uncovered (1̄11) face of HfO₂ in the monoclinic phase, one impact of a neutral 50 eV Ne atom, incident along the normal, aimed at a point 0.1 Å from the highest Hf atom, on a line that passes 1.69 Å from O at the top and 0.10 Å from Hf 0.9 Å below the top, slab at 0 K, depths below the host's highest atom, negative above it by r2SCAN molecular dynamics (remark: the pseudopotentials make the closest collision's repulsion too high; one trajectory, not a mean) => kinetic energy of the target slab 0.6 fs into the simulation 0.00 eV, kinetic energy of the target slab 3.6 fs into the simulation 0.00 eV, kinetic energy of the target slab 6.5 fs into the simulation 0.00 eV, kinetic energy of the target slab 9.5 fs into the simulation 0.01 eV, kinetic energy of the target slab 12.7 fs into the simulation 0.40 eV, kinetic energy of the target slab 14.7 fs into the simulation 4.69 eV
bare silicon (100) with p(2×2) dimer buckling, one impact of a neutral 50 eV Ar atom, incident along the normal, aimed at a point 0.1 Å from the middle of the widest gap between the top atoms, on a line that passes 2.00 Å from Si 1.4 Å below the top and 0.10 Å from Si 2.7 Å below the top, slab at 0 K, depths below the host's highest atom, negative above it by r2SCAN molecular dynamics (remark: one trajectory, not a mean) => kinetic energy of the target slab 0.8 fs into the simulation 0.00 eV, kinetic energy of the target slab 5 fs into the simulation 0.00 eV, kinetic energy of the target slab 9.2 fs into the simulation 0.00 eV, kinetic energy of the target slab 13.4 fs into the simulation 0.01 eV, kinetic energy of the target slab 17.7 fs into the simulation 0.09 eV, kinetic energy of the target slab 22.3 fs into the simulation 0.89 eV